Computed values

According to r2SCAN+rVV10, a surface C atom (bonded to 3 H, and to N of the adsorbate; 1.6 Å below the adsorbate-free surface's top heavy atom) beside reacted NF3 (split into CH3F2N (with CH3 from the slab, with no bond to the surface) and F (on Si)) on SiO2(101) (α-cristobalite, OSiMe3: 2.4 nm⁻², OH: 2.4 nm⁻²) (adsorbed at an areal density of 0.61/nm²) (remark: one of several forms of this termination; other products may be lower) has a bond length C-H of 1.09 Å and a bond length C-N (to the adsorbate) of 1.45 Å.